Computed values

At the DFT-PBEsol level, rhombohedral CdB2ZrO6 in R-3 (+1% equibiaxial strain in (0001)) shows a hole mass (harmonic mean over directions) of 1.166 m_e, an energy relative to the unstrained cell of 1.695 meV/atom and a mean in-plane stress, positive in tension of 2.580 GPa.